According to r2SCAN with HSE06 band edges, Li on Mg's site in MgAl2O4 spinel in Fd-3m (in the growth that favours it most) (remark: further charges may be stable) has a ΔHf (EF = E_VBM + Eg/2) of -0.03 eV.